Simulation summary

Calculations on a neutral vacant Y site (site 3 of 3) in Y<sub>8</sub>S<sub>7</sub> (yttrium sulfide) (I4/mmm) (30-atom host supercell, S-rich regime) with r2SCAN+SOC (remark: doubtful: it includes the strain energy of another functional's geometry) yield an energy of formation of -2.62 eV. Calculations on Ge<sub>3</sub>Si<sub>3</sub>C<sub>4</sub> (C2) with LDA yield an electronic density of states near the Fermi level (within about 0.4 eV) of 0.129 states/eV per atom. Calculations on Ge incorporated on the Cu sublattice in Ba<sub>2</sub>CuO<sub>3</sub> (barium copper oxide) (Immm) (1-in-5 replacement) with r2SCAN yield an electronic density of states near the Fermi level (within about 0.4 eV) of 0.116 states/eV per atom. With r2SCAN, we obtain for Cd2OS (Cm) a cell volume per atom of 20.1 Å3/atom.